Calculated properties

A vacancy of O next to interstitial H in rhombohedral LaAlO3 (R-3c) was studied in HSE06 (remark: the atom fills the vacancy; shallow levels aren't counted), where its lowest stable charge equals 1 e.

A defect pair of Y at the Ge position and Y at the Ge position (Y_Ge–Y_Ge) in hexagonal GeO₂ was studied in HSE06 (remark: Y_Ge–Y_Ge(-2) is lower with its parts further apart; Y_Ge–Y_Ge(-2) may not be converged; shallow levels aren't counted), where its lowest stable charge equals -2 e.

A defect pair of a native O interstitial and W at the Hf position (Oᵢ–W_Hf) in monoclinic HfO₂ (P2₁/c) was studied in HSE06 (remark: the host may rearrange around W_Hf–O_i(-4); shallow levels aren't counted), where its lowest stable charge equals -4 e.